Crystal	Symmetry	System	Functional	Result
ScNbC2(11-20)	R-3m	film thickness 9.5 Å	PBEsol	work function Φ 3.52 eV
Ga3Al3AsP2Sb3	P31m	-	r²SCAN+D3(BJ)	calculated energy band gap 0.61 eV
CsKPt4Se6	R3m	-	PBEsol	ΔHf -0.63 eV/atom
trigonal Te(0001)	-	film thickness 17.9 Å	PET-OMat-S (machine-learned potential)	surface formation energy 0.38 J/m2
ordered Ge0.5Si2.5N4	Pm	neutral Si vacancy defect (VSi) (site 2 of 5), 28-atom host supercell	PBE+D3(BJ)	total spin magnetic moment of the cell 4 μB; highest spin magnetic moment among all atomic sites 0.799 μB
BaZrGe2(100)	Pmn21	film thickness 3.9 Å	PBE	EA 2.55 eV
CdZrCSe	P3m1	(11-20) surface, 8.0 Å film	PBE	EA 3.74 eV
Ti2AuCu	P4mm	(110) surface, 4.5 Å film	PBE	DOS near EF (about ±0.2 eV) 1.178 states/eV per atom